First-principles data

## monoclinic Ti4CO (P2/m, monoclinic)
GGA-PBEsol results
Ti-site bond length averaged over the 3 nearest neighbours: 2.100 Å